Computed values

With BEEF-vdW on rev-vdW-DF2 geometries, we obtain for an ordered monolayer of the sulfonic acid C8H18O3S (R-SO3H → RSO3* + H*, R = octyl, H* on a surface anion) on clean RuO2(110) surface (coverage 5.1 molecules nm⁻², 2 per surface cell) (remark: not checked against measurements; r2SCAN+rVV10's magnetism here may be an artefact; not every molecule is bonded to the surface; protons moved, so the layer isn't quite the equation's product; without spin, though the layer may be magnetic) a reaction energy per molecule relative to the uncoated surface and gas-phase molecules (negative = favorable) of -1.97 eV. With transition-state theory with Eckart tunneling on r2SCAN-D4//ωB97X-D3(BJ), we obtain for the gas-phase protolysis Ti(CH3)2Cp2 + HCl → Ti(CH3)Cp2Cl + CH4 (remark: the same calculation in ωB97M-V missed its lab check on rates) a log10 of the high-pressure-limit rate constant (cm³ molecule⁻¹ s⁻¹) at 100 °C of -13.6, a log10 of the high-pressure-limit rate constant (cm³ molecule⁻¹ s⁻¹) at 200 °C of -13.7, a log10 of the high-pressure-limit rate constant (cm³ molecule⁻¹ s⁻¹) at 300 °C of -13.7 and a log10 of the high-pressure-limit rate constant (cm³ molecule⁻¹ s⁻¹) at 400 °C of -13.7. With RPBE at r2SCAN's lattice, we obtain for a vacancy on the oxygen sublattice neighboring carbon on the oxygen site in ordered Hf0.5Zr0.5O2 [Pc, No. 7] (polar orthorhombic phase, alternating Hf and Zr (001) planes, +3 charge state, 3-fold coordinated O site, C1 symmetry) a C-O bond distance at the defect site of 1.411 angstrom. Calculations on Sn:ZrO2 in the antipolar Pbca phase, 6.25 cation% Sn (in-plane lattice fixed to the polar phase's (001) plane at +2% biaxial strain, most stable orientation of this phase, one Zr30Sn2O64 special quasirandom structure) with HSE06 on r2SCAN+rVV10 geometries (remark: not checked against measurements) yield a top of the occupied states relative to that of the polar orthorhombic Pca2_1 film, anion-aligned of -0.11 eV and a CBM position referenced to the CBM of the polar Pca21 film, using anion alignment of -0.25 eV. With PBEsol on r2SCAN geometries, we obtain for an extra La atom in amorphous GeO2 (charge +2, Fermi level at mid-gap, mean over cells' lowest sites) (remark: not checked against measurements; a learned potential made the glass; an electronic state is unsure) a solution energy relative to bulk La of -5.09 eV and an incorporation energy relative to an isolated La atom of -9.83 eV. Calculations on the TiSi2(111) surface reaction SiH3CH3* → SiH2CH3* + H* (C54 structure, Si-terminated slab, 5.9 at./nm² of preadsorbed I) (slab area 1.36 × 10⁻¹⁴ cm² per cell) with harmonic transition-state theory on rev-vdW-DF2 (remark: this method missed its lab check on clean surfaces' barriers; the surface itself rearranges; the layer has a lower arrangement that the search missed; the layer rearranges into a higher form than its reference, and a lower one may exist) yield a log10 k_b (s⁻¹ per site, unit coverages) at 300 °C of 4.6. With r2SCAN+rVV10, we obtain for Sc- and H-doped o-HfO2 (Pca2₁), Sc on 6.25% of cation sites and H on 3.12% of anion sites (stress-free cell, one SQS of composition Hf30Sc2O62H2, uniform +P to -P reversal, polar ↔ spacer layers) (remark: not checked against measurements) an energy offset of the reversed-polarization state from the starting state, without dopant migration of 19.5 meV per formula unit and a switched charge density along c divided by two (P_s) of 52.2 μC/cm². Calculations on an ordered monolayer of the carboxylic acid C7H6O2 (R-COOH → RCOO* + ½ H2, R = phenyl) on clean RuAl(110) surface (coverage 3.19 molecules nm⁻², 2 per surface cell) with optB88-vdW on rev-vdW-DF2 geometries (remark: not checked against measurements; r2SCAN+rVV10's magnetism here may be an artefact; noisy by about 0.05 eV) yield a work function of the bare surface of 4.92 eV. With RPBE//rev-vdW-DF2, we obtain for splitting of CH3NH2* into co-products CH3* and NH2* on the (111) face of platinum (remark: not checked against measurements) a reaction energy for separately adsorbed reactants and products of 0.55 eV. Calculations on a free-standing 1.12 nm thick (101) film of Mo2N [I41/amd] (18 atomic layers, both faces Mo-terminated and cut 0.94 Å above the next Mo/N layer, 300 K, current along [010]) with PBEsol + non-self-consistent spin-orbit coupling on rescaled r2SCAN geometries (remark: not checked against measurements) yield a ballistic conductance per unit width for a Fermi level shift of -0.2 eV of 6.18 G₀/nm, a ballistic conductance per unit width for a Fermi level shift of -0.1 eV of 5.87 G₀/nm, a ballistic conductance per unit width for a Fermi level shift of +0.1 eV of 5.94 G₀/nm and a ballistic conductance per unit width for a Fermi level shift of +0.2 eV of 5.84 G₀/nm. With r2SCAN on HSE06 geometries, we obtain for W on In's site next to a vacancy of In in bixbyite In2O3 [Ia-3] (charge +1, spin 1/2, on the In site with 6 O at a mean 2.18 Å and the In site with 6 O at a mean 2.19 Å, about C1 symmetry, nucleus: W with 6 O at 1.78 to 2.15 Å, part of the defect, 5.44 Å from the atom with the most spin) (remark: this charge is never the stable one) a spin density integrated over the atom's Voronoi cell of 0.000 electrons. With B3LYP-D4/C-PCM, we obtain for the second transition state in the aqueous cleavage of the Si-C bond of SiH-CH2 at a corner of the cage Si4(CH2)6, whose other corners bear H (a cluster model of SiC) by acid hydrolysis with H3O⁺ (3 further explicit waters, etchant at 1 mol/L, dissociative path; at this point: Si-C breaks) a Si–C(leaving group) distance of 2.376 angstrom and a magnitude of the imaginary frequency ν‡ of 223 cm-1.